Simulation summary

LaNi$_{2}$In$_{3}$ (P6/mmm, no. 191) by r²SCAN → average volume of lanthanum atoms by Bader partitioning 23.4 Å3, average volume of nickel atoms by Bader partitioning 16.7 Å3, average volume of indium atoms by Bader partitioning 21.6 Å3
ordered InBr$_{0.2}$Cl$_{0.8}$ (I4/m, no. 87) by r²SCAN+rVV10 → average volume of indium atoms by Bader partitioning 30.8 Å3, average volume of bromine atoms by Bader partitioning 38.5 Å3, average volume of chlorine atoms by Bader partitioning 31.6 Å3
Cd2Re2O7 (Fd-3m) by r²SCAN → Re ε$_{r}$ at 633 nm wavelength 0.39, imaginary part of the dielectric function at 633 nm 2.7
Y$_{6}$PdAl$_{2}$ (P4$_{2}$/mnm, no. 136) by r²SCAN → imaginary part of the dielectric constant due to interband transitions at 3 eV 8.6, imaginary part of the dielectric constant due to interband transitions at 5 eV 5.3
ScPd$_{4}$Ga$_{2}$Al (R$\bar{3}$m, no. 166) by r²SCAN → average volume of scandium atoms by Bader partitioning 10.0 Å3, average volume of palladium atoms by Bader partitioning 19.4 Å3, average volume of gallium atoms by Bader partitioning 13.6 Å3, average volume of aluminum atoms by Bader partitioning 6.6 Å3
Ba5Ga2Se8 (Cmce) by r²SCAN+rVV10 → centre of gravity of the occupied Se 4p states with respect to the top of the valence band -1.55 eV
Sc$_{4}$IrGa$_{3}$ (P4/mmm, no. 123) by r²SCAN → unscreened free-carrier plasma energy ħω_p 3.46 eV, minimum unscreened plasma energy over polarizations 2.77 eV, energy of the lowest plasmon mode 14.42 eV, LSPR quality factor −ε′/ε″ (λ = 633 nm) 0.01, solar absorptance of an opaque sample 43 %, daylight transmittance of a 10 nm film 20 %
MgPd$_{14}$Bi (P4/mmm, no. 123) by r²SCAN → avg. Bader charge (Mg) 1.62 e, avg. Bader charge (Pd) -0.17 e, avg. Bader charge (Bi) 0.75 e
Rb8O3F2 (C2/m) by HSE → calculated lowest direct bandgap 1.93 eV, calculated energy gap including spin-orbit interaction 1.91 eV
Na6PtGe2 (R-3m) by r²SCAN → R(450 nm) 33 %, R(550 nm) 35 %, R(633 nm) 33 %, R(650 nm) 33 %
Ni$_{3}$In$_{2}$Sn (P6/mmm, no. 191) by r²SCAN → nearest-neighbour spacing d(Ni–Ni) 2.59 Å, closest Ni–Sn contact distance 2.59 Å, closest Ni–In contact distance 2.66 Å
CsMnRu$_{2}$O$_{8}$ (P$\bar{1}$, no. 2) by r²SCAN → n-type DOS effective mass 5.4 m0, CB effective density of states at room temperature 3.2e+20 cm⁻³, energy distance to the next-lowest conduction band with the same spin orientation 0.09 eV, valence-band hole effective mass 2.3 m0, valence-band density-of-states effective mass 3.8 m0, effective density of states for holes at room temperature 1.8e+20 cm⁻³